Calculated properties

Within DFT-r2SCAN, tetragonal In₄AlPAs₄ (No. 119) is found to have a conduction-band effective mass of 0.05 m_e.
the (001) tetragonal WPd₄ surface (No. 87) (5.7 Å film) was studied in r2SCAN+SOC, where its vacuum work function equals 4.6 eV.